compound	symmetry	system	method	remark	result	lab value
NaNCO	R3m	-	r2SCAN meta-GGA	-	mean electron effective mass 0.63 m_e	-
ordered Cs₀.₂₅Rb₀.₂₅Li₀.₅I	Imm2	biaxially strained by +2% in the (100) plane	rSCAN	-	energy relative to the unstrained cell 2.261 meV/atom; mean in-plane stress, positive in tension 0.434 GPa	-
Sr₂CoAuO	P4/mmm	-	r2SCAN meta-GGA	-	density 7.221 g/cm³; mean distance to the nearest neighbour 2.437 Å; lattice constant a 5.295 Å; lattice constant c 3.668 Å; mean distance from the O site to its 2 nearest neighbours 1.834 Å	-
Ba3O2Se	P-3m1	-	HSE06 hybrid DFT	-	density 5.695 g/cm³; mean distance to the nearest neighbour 2.889 Å; lattice constant a 4.134 Å; lattice constant c 10.30 Å; mean distance from the Se site to its 6 nearest neighbours 3.183 Å	-
MgIn2Se3S	P1	-	DFT (PBEsol)	-	mean electronic relative permittivity 6.673; long-wavelength refractive index (mean over directions) 2.583	-
SrH₂CaO₂BrCl	Cm	-	r2SCAN meta-GGA	without LO-TO splitting	highest zone-center phonon frequency 3813 cm-1	-
Ga₂Si₂O₇	C2/m	-	r2SCAN meta-GGA	doubtful: two programs disagree under PBEsol	static dielectric constant 12	-
hcp Zn	-	-	r2SCAN meta-GGA	-	density of states within about 0.4 eV of the Fermi level 0.229 states/eV per atom; Drude plasma energy (mean over directions) 8.589 eV; Drude plasma energy (in the basal plane) 7.872 eV; Drude plasma energy (along c) 9.869 eV; resistivity times mean free path, ρλ (mean over directions) 9.356 10⁻¹⁶ Ω m²; resistivity times mean free path, ρλ (in the basal plane) 10.81 10⁻¹⁶ Ω m²	plasma energy 10 eV, plasma energy 10.01 eV
ordered Al₂Se₁.₅S₁.₅	Cm	-	HSE06+D3(BJ)	-	volume 20 Å³/atom	-
stannite Cu₂CdSnSe₄	-	+4.5% [001] uniaxial strain, lateral dimensions fixed	r2SCAN meta-GGA	-	calculated band gap 0.0 eV	unstrained Cu2CdSnSe4 (stannite, I-42m): band gap 0.94 eV (direct)
GaAl₂BP₄	P3m1	biaxially strained by +1.5% in the (0001) plane	optPBE-vdW	-	calculated band gap 0.7 eV	-
ScRuRh₂B	P4/mmm	-	MACE-MPA-0 (machine-learned potential)	-	volume 14 Å³/atom	-
LiYPdSn	F4̄3m	-	BEEF-vdW	-	lowest optical phonon at the zone centre (negative if imaginary) 107.5 cm⁻¹	-
Gd₄Pd₃PtBi₄	P4̄3m	-	DFT (PBEsol)	-	density of states within about 0.4 eV of the Fermi level 0.645 states/eV per atom; spin polarisation near the Fermi level -87.88 %; largest spin moment on one atom 6.981 μB	-
RuAl₂	I4/mmm	-	DFT-LDA	-	formation energy -0.7 eV/atom	-
Ir2CoNi	C2/m	-0.75% uniaxial strain along [100]	DFT (PBEsol)	without LO-TO splitting	highest zone-center phonon frequency 272 cm-1	-